First-principles data

[DFT (r2SCAN)] MnScGe [P-62m, No. 189]: lead of the lowest order, collinear or not, over parallel spins = 54 meV per magnetic atom